At the HSE06 level, a (010)-oriented Ag2 Al1 surface (Cm, monoclinic) (film 5.8 angstroms in thickness) shows a calculated band gap Eg of 0.00 eV.
According to r2SCAN, La(Ca) in As1 Ca2 Cs2 P1 (P4mm, tetragonal) (1-in-8 replacement) (remark: doubtful) has a net magnetic moment of the simulation cell (spin only) of 0.081 μB and a maximum local spin moment of 0.013 μB.
According to PBEsol, Hf2 Sb1 (I4/mmm, tetragonal) has an E_form of -0.45 eV per atom.
According to r2SCAN, V(Rh)⁰ in Al4 Rh1 Ru3 (I4/mmm, tetragonal) (simulation box of 40 atoms) has a density of states within about 0.4 eV of the Fermi energy of 0.557 states/eV per atom.
According to r2SCAN, V(K)⁰ in Br4 K1 Pd1 Rb1 (Pmmm, orthorhombic) (28 atoms per supercell, pure elements as reference) has an energy of formation of 4.75 eV.
At the r2SCAN level, a (11-20)-oriented As5 B1 Ga2 In2 surface (R3m, rhombohedral) (film 6.0 angstroms in thickness) shows a conduction band minimum below the vacuum level of 4.39 eV.
According to PBEsol, Al2 Ta1 Ti1 (P4/mmm, tetragonal) has a density of states within about 0.4 eV of the Fermi energy of 0.619 states/eV per atom.
According to HSE03, a (010)-oriented Ni2 P1 Pd1 surface (Cmcm, orthorhombic) (film 8.3 angstroms in thickness) has a work function φ of 4.72 eV.
According to r2SCAN+D3(BJ), a neutral H interstitial in Zr2In (P63/mmc) (36-atom cell) has a density of states within about 0.4 eV of the Fermi energy of 0.911 states/eV per atom.
According to PBEsol, TiTa2WN4 (P3m1) has a density of states within about 0.4 eV of the Fermi energy of 0.251 states/eV per atom.
At the PBEsol+DMFT level, Mo(Co) in inverse Heusler Mn₂CoGe (1-in-8 replacement) shows a maximum long-time d-shell magnetic moment in the paramagnetic phase of 2.760 μB and a maximum equal-time d-shell moment of 3.091 μB.
At the r2SCAN level, Ru2PtCuAl2 (P4/mmm) shows a density of states within about 0.4 eV of the Fermi energy of 0.787 states/eV per atom.